DFT results

## rutile GeO2 [P4_2/mnm, #136], point defect W(Ge), charge +1, spin 1/2, about D2h symmetry, nucleus: O with 3 Ge at 1.85 to 1.92 Å, 4.51 Å from the atom with the most spin, mean of 4 alike
r2SCAN on HSE06 geometries results
e²qQ/h for ¹⁷O: 7.71 MHz
site spin magnetisation (Voronoi-cell integration): 0.003 electrons

## TiN(111), with a full layer of NH in the places of the next N, S atom (in CH3O3S, which has no bond to the surface; bonded to 3 O and C) of reacted MeSO3H (split into CH3O3S (with no bond to the surface) and H (on N)), coverage 1.08 per nm²
r2SCAN on r2SCAN+rVV10 geometries results
remark: an idealized termination; other products may be lower; the hole is probably overscreened in this small cell
Bader charge on S in the core-hole state, including the charge of the hole: 2.39 e
screening electrons gained by the adsorbate with the core hole (Bader count, which overstates charge transfer): 0.18

## hexagonal La2O3, point defect C(La), spin-polarized, total moment 2 μB at charge state -3 and 1 μB at charge state -4
HISS results
remark: the same atoms are lower as another defect; such barriers missed their lab check, and real ones can be far lower
electron capture barrier Eb (classical, CCD, initial charge state q = -3): 0.01 eV
Eb (Marcus), electron capture, q = -3: 0.01 eV

## amorphous multicomponent oxide with In, Ga and Zn cations in a mole ratio of 3:1:1, O atom (bonded to 2 In and 1 Zn; 2.88 Å from the defect) at interstitial H (charge -1; as H on metal; nearest metals Zn at 1.6 Å, In at 1.9 Å, In at 2.3 Å, Zn at 3.0 Å and Zn at 3.5 Å)
r2SCAN results
remark: such values missed their lab check; a learned potential made the glass; usually not the lowest form at this charge
nuclear quadrupole coupling constant C_Q of ¹⁷O: 4.24 MHz
η (EFG): 0.69